Computed values

Task: estimate the rev-vdW-DF2 result for CH₂* on PhEt-covered Mo(110) (1.7 PhEt nm⁻²) (1.75 nm² cell, PhEt: ethylbenzene) (remark: the search may have missed a lower arrangement of the layer).
Answer: shortest bond from adsorbate C to surface Mo 2.19 Å, shortest bond from adsorbate H to surface Mo 2.00 Å and longest C-H bond length within the adsorbate 1.17 Å